Computed values

compound  symmetry  functional  result
In<sub>3</sub>ZrF<sub>7</sub>  P1, No. 1  hybrid DFT (HSE06)  calculated band gap 2.74 eV
InGeSe  R-3m  r2SCAN+rVV10  mean Bader basin volume (In) 22.7 Å³; mean Bader basin volume (Ge) 24.6 Å³; mean Bader basin volume (Se) 34.6 Å³
Li<sub>4</sub>V<sub>3</sub>(CO<sub>3</sub>)<sub>6</sub>  P-1, No. 2  r2SCAN+U  states at the Fermi level 0.19 per eV per atom
Hf<sub>2</sub>Fe<sub>3</sub>Si  P6<sub>3</sub>/mmc, No. 194  DFT (r2SCAN)  field gradient Vzz (Hf) -5.46 ×10²¹ V/m²; field gradient's asymmetry (Hf) 0.00; quadrupole coupling size (Hf) 445 MHz; highest NQR line (Hf) 95.3 MHz; field gradient Vzz (Fe) -3.19 ×10²¹ V/m²; field gradient's asymmetry (Fe) 0.52
ReH6Cl12  P-1  r2SCAN+rVV10  effective density of valence states at 300 K 2.5e+20 per cm³; distance to the next valence band of its spin 1.06 eV; distance to the valence top of the other spin 1.07 eV
ZrSe<sub>3</sub>  P2<sub>1</sub>/m, No. 11  r2SCAN+rVV10 shifted to the HSE06 gap  calculated onset above band gap 0.60 eV; onset of direct absorption at 10 per μm 2.10 eV; direct absorption at 589 nm 10 per μm; efficiency of an ideal solar cell 0.5 μm thick by direct absorption 16.5 %
CuAu<sub>5</sub>Zn<sub>4</sub>  P4/mmm, No. 123  DFT (r2SCAN)  resistivity times mean free path along worst axis 9.67 ×10⁻¹⁶ Ω m²
C11H10N2O2  P21  r2SCAN+rVV10  volume 9.1 Å³/atom